First-principles data

pristine Mo(110), reaction Hf(NMe2)4 → C8H23HfN4* + H* (by C-H scission; Hf(NMe2)4 = tetrakis(dimethylamido)hafnium) at a full inhibitor layer of bis(dimethylamino)dimethylsilane (bound by SiMe2(NMe2)2 → SiC6H17N2* + ½ H2; 2.0 per nm²), 1.54 nm² cell by optB88-vdW//r²SCAN+rVV10 (remark: not checked against measurements; a product has no bond to the surface, and might desorb; the inhibitors move aside, over an unknown barrier) => E(adsorbed products) − E(separated reactants) 0.09 eV